First-principles data

gaseous Ti(NH2)2(NMe2), name: diamido(dimethylamido)titanium by G0W0@ωB97X-D3(BJ)//ωB97X-D3(BJ) (remark: not checked against measurements) => binding energy of the occupied level numbered 1 from the HOMO, degenerate sets counted once 6.5 eV, binding energy of the occupied level numbered 2 from the HOMO, degenerate sets counted once 8.4 eV, binding energy of the occupied level numbered 3 from the HOMO, degenerate sets counted once 9.4 eV, binding energy of the occupied level numbered 4 from the HOMO, degenerate sets counted once 11.1 eV, binding energy of the occupied level numbered 5 from the HOMO, degenerate sets counted once 12.3 eV, binding energy of the occupied level numbered 6 from the HOMO, degenerate sets counted once 12.8 eV
gaseous SbH2(SiMe3), name: dihydrido(trimethylsilyl)antimony by G0W0@ωB97X-D3(BJ)//ωB97X-D3(BJ) => binding energy of the occupied level numbered 1 from the HOMO, degenerate sets counted once 8.6 eV
gaseous Mo(Me-amd)2, name: bis(N,N'-dimethylacetamidinato)molybdenum by G0W0@ωB97X-D3(BJ)//ωB97X-D3(BJ) (remark: not checked against measurements) => binding energy of the occupied level numbered 1 from the HOMO, degenerate sets counted once 5.9 eV, binding energy of the occupied level numbered 2 from the HOMO, degenerate sets counted once 6.3 eV, binding energy of the occupied level numbered 3 from the HOMO, degenerate sets counted once 6.7 eV, binding energy of the occupied level numbered 4 from the HOMO, degenerate sets counted once 6.9 eV, binding energy of the occupied level numbered 5 from the HOMO, degenerate sets counted once 7.4 eV, binding energy of the occupied level numbered 6 from the HOMO, degenerate sets counted once 7.7 eV
gaseous PtF, name: platinum monofluoride by G0W0@ωB97X-D3(BJ)//ωB97X-D3(BJ) (remark: not checked against measurements) => binding energy of the occupied level numbered 1 from the HOMO, degenerate sets counted once 9.8 eV, binding energy of the occupied level numbered 2 from the HOMO, degenerate sets counted once 10.0 eV, binding energy of the occupied level numbered 3 from the HOMO, degenerate sets counted once 10.1 eV, binding energy of the occupied level numbered 4 from the HOMO, degenerate sets counted once 10.2 eV, binding energy of the occupied level numbered 5 from the HOMO, degenerate sets counted once 10.6 eV, binding energy of the occupied level numbered 6 from the HOMO, degenerate sets counted once 13.8 eV
gaseous Ru(CO)3(PF3), name: tricarbonyl(trifluorophosphine)ruthenium by G0W0@ωB97X-D3(BJ)//ωB97X-D3(BJ) (remark: not checked against measurements) => binding energy of the occupied level numbered 1 from the HOMO, degenerate sets counted once 8.3 eV, binding energy of the occupied level numbered 2 from the HOMO, degenerate sets counted once 8.6 eV, binding energy of the occupied level numbered 3 from the HOMO, degenerate sets counted once 9.5 eV, binding energy of the occupied level numbered 4 from the HOMO, degenerate sets counted once 10.4 eV, binding energy of the occupied level numbered 5 from the HOMO, degenerate sets counted once 13.2 eV, binding energy of the occupied level numbered 6 from the HOMO, degenerate sets counted once 14.7 eV
gaseous BMe2(hfac), name: (hexafluoroacetylacetonato)dimethylborane by G0W0@ωB97X-D3(BJ)//ωB97X-D3(BJ) => binding energy of the occupied level numbered 1 from the HOMO, degenerate sets counted once 10.1 eV, binding energy of the occupied level numbered 2 from the HOMO, degenerate sets counted once 11.7 eV, binding energy of the occupied level numbered 3 from the HOMO, degenerate sets counted once 12.3 eV, binding energy of the occupied level numbered 4 from the HOMO, degenerate sets counted once 12.3 eV, binding energy of the occupied level numbered 5 from the HOMO, degenerate sets counted once 13.4 eV, binding energy of the occupied level numbered 6 from the HOMO, degenerate sets counted once 13.8 eV
gaseous AlMe(OEt), name: ethoxo(methyl)aluminium by G0W0@ωB97X-D3(BJ)//ωB97X-D3(BJ) (remark: not checked against measurements) => binding energy of the occupied level numbered 1 from the HOMO, degenerate sets counted once 7.6 eV, binding energy of the occupied level numbered 2 from the HOMO, degenerate sets counted once 10.6 eV, binding energy of the occupied level numbered 3 from the HOMO, degenerate sets counted once 11.0 eV, binding energy of the occupied level numbered 4 from the HOMO, degenerate sets counted once 11.2 eV, binding energy of the occupied level numbered 5 from the HOMO, degenerate sets counted once 11.9 eV, binding energy of the occupied level numbered 6 from the HOMO, degenerate sets counted once 13.3 eV
gaseous CS, name: carbon monosulfide by G0W0@ωB97X-D3(BJ)//ωB97X-D3(BJ) => binding energy of the occupied level numbered 1 from the HOMO, degenerate sets counted once 11.7 eV, binding energy of the occupied level numbered 2 from the HOMO, degenerate sets counted once 12.9 eV, binding energy of the occupied level numbered 3 from the HOMO, degenerate sets counted once 17.7 eV
gaseous C2Cl4, name: tetrachloroethylene by G0W0@ωB97X-D3(BJ)//ωB97X-D3(BJ) => binding energy of the occupied level numbered 1 from the HOMO, degenerate sets counted once 9.6 eV, binding energy of the occupied level numbered 2 from the HOMO, degenerate sets counted once 11.5 eV, binding energy of the occupied level numbered 3 from the HOMO, degenerate sets counted once 12.4 eV, binding energy of the occupied level numbered 4 from the HOMO, degenerate sets counted once 12.7 eV, binding energy of the occupied level numbered 5 from the HOMO, degenerate sets counted once 13.0 eV, binding energy of the occupied level numbered 6 from the HOMO, degenerate sets counted once 13.6 eV